DFT results

* Ta4GeC3 (space group P-43m): DFT-PBE density 10.54 g/cm³, mean distance to the nearest neighbour 2.164 Å, lattice constant a 5.081 Å, mean distance from the Ta site to its 4 nearest neighbours 2.220 Å
* delta-niobium nitride: PW91+SOC density of states within about 0.2 eV of the Fermi level 0.499 states/eV per atom, mean Fermi velocity 8.138 10⁵ m/s